Computed values

When a surface Ni atom (bonded to 6 Al and 4 Ni, and to S of the adsorbate; 0.1 Å above the adsorbate-free surface's top heavy atom) beside intact adsorbed H2S on NiAl(110) (clean surface) (at a coverage of 1.08/nm²) is calculated with r2SCAN on r2SCAN+rVV10 geometries, the Bader charge of Ni (ground state) is -1.23 e and the Bader charge of Ni (with the core hole, counting its charge) is -0.47 e. We ran r2SCAN on Ni interstitial migration in tantalum (Ta) (Im-3m) and found that its Bader charge of Ni (in the lowest state) is -1.28 e, its magnetic moment of Ni (in the lowest state) is 0.0 μB, its relaxation volume (in the lowest state) is 17.1 Å³ and its shortest Ni-Ta distance (in the lowest state) is 2.20 Å. We ran r2SCAN+rVV10 on a lone Ni atom on unsupported monolayer 1H-MoS2 with one S vacancy on the upper face, under 4% in-plane biaxial tension (adatom arriving from the upper side, at its relaxed position) and found that its Bader charge of Ni is -0.02 e, its Hirshfeld moment of Ni is 0.00 μB, its net spin moment is 0 μB and its shortest Ni-Mo distance is 2.50 Å. When a surface Ni atom (bonded to 4 Si, and to C and Zn of the adsorbate; 0.2 Å above the adsorbate-free surface's top heavy atom) beside reacted ZnMe2 (split into CH3Zn (on Ni and Si) and CH3 (on Si)) on pristine NiSi(010) in the Pnma setting with b as the smallest lattice parameter (at a coverage of 0.89/nm²) is calculated with r2SCAN on r2SCAN+rVV10 geometries (remark: the thin slab distorts; the surface is metastable, as it has a lower form; other products may be lower), the Bader charge of Ni (ground state) is -0.36 e and the Bader charge of Ni (with the core hole, counting its charge) is 0.01 e.